BaMg2P2 (P-3m1) / r²SCAN0 / net spin moment: 0.00 μB per atom
Sr2La2O5 (Cmcm) / r²SCAN / formation energy from the elements: -3.31 eV/atom
InP3O9 (Cc) / r²SCAN+rVV10 / formation energy from the elements: -2.30 eV/atom
K3V3O8 (P-3m1), start: r²SCAN / G₀W₀@r²SCAN / G0W0 quasiparticle band gap (r2SCAN starting point): 1.79 eV / G0W0/r2SCAN lowest spin-allowed direct bandgap: 1.80 eV / splitting between majority- and minority-spin conduction band minima in r²SCAN-based G0W0: 0.00 eV / valence band edge spin splitting (G0W0 on r2SCAN): 0.00 eV
AlCrCl6 (C2) / r²SCAN (remark: the magnetic order is undecided) / net spin moment: 0.38 μB per atom
Hf2CoAs (P21/m) / PBEsol+DMFT at 600 K with a fixed double counting, paramagnetic / band gap of the paramagnetic state from DMFT: 0.0 eV / mass enhancement m*/m from DFT+DMFT: 1.12 / DMFT-calculated electronic heat capacity coefficient per f.u.: 6.6 mJ/(mol K²) / largest instantaneous local magnetic moment along one axis from DMFT: 1.44 μ_B / maximum persistent local magnetic moment along one axis in the paramagnetic state (DMFT): 0.11 μ_B
FeN (F-43m) / r²SCAN / net spin moment: 0.00 μB per atom
Cu2MnI4 (I-42m), (100) surface / r²SCAN / γ_surf: 0.13 J/m2